Calculated properties

- bismuth nickel oxide in #161, no spin: RPBE energy with respect to the ferromagnetically initialized state 45.40 meV per Ni atom
- Ni2H in R-3m, no spin: r2SCAN meta-GGA (remark: doubtful: it includes the strain energy of another functional's geometry) energy with respect to the ferromagnetically initialized state 12.41 meV per Ni atom
- PtNi3 in C2/m, no spin: RPBE energy with respect to the ferromagnetically initialized state 66.41 meV per Ni atom
- Ag₃CdNiSe₄ in #215, spins alternating (111) planes: DFT (PBEsol) (remark: doubtful: it includes the strain energy of another functional's geometry) energy with respect to the ferromagnetically initialized state -1.44 meV per Ni atom
- trinickel tellurate in #146, no spin: DFT (PBEsol) energy with respect to the ferromagnetically initialized state 194.9 meV per Ni atom
- PdNiAg₂ in #47, spins alternating (100) planes: DFT (PBEsol) (remark: doubtful: it includes the strain energy of another functional's geometry) energy with respect to the ferromagnetically initialized state -4.57 meV per Ni atom
- NiAu in #123, spins alternating (001) planes: r2SCAN+rVV10 (remark: doubtful: it includes the strain energy of another functional's geometry) energy with respect to the ferromagnetically initialized state 24.68 meV per Ni atom
- Pd₃Ni₄ in #166, no spin: r2SCAN meta-GGA (remark: doubtful: it includes the strain energy of another functional's geometry) energy with respect to the ferromagnetically initialized state 171.2 meV per Ni atom
- ZnNi₂O₄ in #227, spins alternating (001) planes: revPBE (remark: doubtful: it includes the strain energy of another functional's geometry) energy with respect to the ferromagnetically initialized state 24.16 meV per Ni atom
- Ni2AuAg in C2/m, spins alternating (010) planes: r2SCAN+rVV10 (remark: doubtful: it includes the strain energy of another functional's geometry) energy with respect to the ferromagnetically initialized state 34.10 meV per Ni atom
- γ-nickel(II) orthosilicate, no spin: PBEsol+U (remark: doubtful: it includes the strain energy of another functional's geometry) energy with respect to the ferromagnetically initialized state 3127 meV per Ni atom
- Ni₃Au₄ in #8, no spin: DFT-LDA (remark: doubtful: it includes the strain energy of another functional's geometry) energy with respect to the ferromagnetically initialized state 4.22 meV per Ni atom